First-principles data

CoCp(CO)2 adsorbed on bare Mo(110), coverage 0.89 per nm², intact / vdW-DF2 / shortest C-Mo bond length between adsorbate and surface: 2.15 Å